{"compound": "potassium nickel phosphate", "space_group": "Pna2₁", "method": "HSE06 hybrid DFT", "calculated least direct gap [eV]": 4.75}
{"compound": "YScS3", "space_group": "Pnma", "method": "HSE06 hybrid DFT", "calculated least direct gap [eV]": 2.95, "calculated band gap with spin-orbit coupling [eV]": 2.75}